Ti3Se3S2Te [P1] by r2SCAN => electronic density of states near the Fermi level (within about 0.2 eV) 0.225 states/eV per atom
Co3Ag2Al [C2/m, No. 12] by PBEsol => polycrystalline longitudinal elastic wave velocity vl 5.070 km s⁻¹, transverse elastic wave velocity in the polycrystal 2.461 km s⁻¹, θD from the mean sound velocity 348.7 K
Zr2AuZn [P4mm, No. 99] by WC => V/N 18.8 Å³/atom
B4As3P [P-43m, No. 215] by AM05 => V/N 13.1 Å³/atom
Ba2PtH4 [I4/mmm] by B3PW91 => V/N 17.6 Å³/atom
hexagonal close-packed Ru, -1.5% [0001] uniaxial strain by HSE06 (remark: doubtful) => strain energy per atom 6.935 meV per atom
ZrRhPtIn [I-4m2, No. 119] by HSE12s => theoretical E_gap 0.00 eV
Y3ScP4 [Pm-3m, No. 221] by vdW-DF3-opt1 => ΔEf -1.66 eV/atom
Bi2O2S [Pnnm, No. 58], 4 GPa by HSE06 => theoretical E_gap 1.52 eV
Ru5Pt3 [P-6m2] by PBEsol => bulk modulus B0 317 GPa
BaAuAs [P-6m2, No. 187] by LDA => electronic density of states near the Fermi level (within about 0.4 eV) 0.280 states/eV per atom
YRhPdZn [F-43m, No. 216] by r2SCAN => electronic density of states near the Fermi level (within about 0.2 eV) 0.505 states/eV per atom, avg. Fermi velocity vF 4.413 10⁵ m/s